First-principles data

## LiLa7Ta7IO32 (P1)
r²SCANh results
calculated band gap Eg: 4.32 eV

## Si4TaW (#181), (0001) face
r²SCAN results
surface energy per unit area: 2.28 J m⁻²

## Zr2Se3S3 (Pm), (001) surface
r²SCAN results
surface energy per unit area: 0.04 J m⁻²

## IrO12Sc6 (#148), neutral oxygen vacancy (VO)
r²SCAN results
total magnetic moment change ΔM upon vacancy formation: 1.93 Bohr magnetons